First-principles data

Q: What does r2SCAN meta-GGA give for diffusion of interstitial sulfur in platinum (Fm-3m, #225) (at the highest-energy saddle point for 3D diffusion, S coordinated by 5 Pt) (remark: run without spin, though r2SCAN would give the crystal moments; rough, from a coarse k-mesh)?
A: The V_rel is 23.3 Å3.